[r2SCAN] YPtIn (P-62m): magnetization M = 0.00 Bohr magnetons per atom